Calculated properties

* lone Au adatom on stepped Re(0001) at the B step (triangular microfacet): transition-state theory on RPBE with r2SCAN+rVV10's prefactor (remark: the same calculation in r2SCAN+rVV10 missed its lab check on barriers) step-edge diffusion hop rate per path along the lower side of the step at 25 °C 68000 s⁻¹, step-edge diffusion hop rate per path along the lower side of the step at 100 °C 1.9e+06 s⁻¹, step-edge diffusion hop rate per path along the lower side of the step at 250 °C 8.5e+07 s⁻¹, step-edge diffusion hop rate per path along the lower side of the step at 400 °C 7e+08 s⁻¹
* single Ag adatom at an A step (with a square microfacet) of Ni(111): transition-state theory on r2SCAN+rVV10 with RPBE's prefactor (remark: this method missed its lab check on barriers) step-edge diffusion hop rate per path along the lower side of the step at 25 °C 4.9e+08 s⁻¹, step-edge diffusion hop rate per path along the lower side of the step at 100 °C 2.6e+09 s⁻¹, step-edge diffusion hop rate per path along the lower side of the step at 250 °C 1.8e+10 s⁻¹, step-edge diffusion hop rate per path along the lower side of the step at 400 °C 5.1e+10 s⁻¹